SnPb$_2$SeTe$_2$(100) surface (space group Imm2), 4.4 Å film
functional: r2SCAN
calculated VBM–CBM gap: 1.06 eV

cobalt disilicide (CoSi$_2$) (space group P$\bar{3}$m1), (11$\bar{2}$0)-oriented surface, 5.6 Å film
functional: PBE
calculated VBM–CBM gap: 0.00 eV